Simulation summary

At the PBEsol ΔSCF on r²SCAN+rVV10 geometries level, a surface Ti atom (bonded to 6 O; 1.4 Å below the adsorbate-free surface's top heavy atom) beside intact adsorbed HfI4 on (001)-oriented anatase TiO2 after surface hydroxylation (4.7 × 10¹⁴ terminal OH groups/cm²) (coverage 0.78 per nm²) (remark: its lab check passed, but had no case like this; the real surface's full reconstruction is left out; less sure, as electrons probably drifted into a level that the hole pulls down; less sure for a transition metal in a compound) shows a core-level Ti 2p3/2 binding-energy shift (relative to the substrate's own line) of -0.52 eV.